At the PBE level, AgCuAs2S2 (Pmn21, #31) (-3% biaxial strain in the (010) plane, other dimensions held) shows a calculated bandgap energy of 0.00 eV.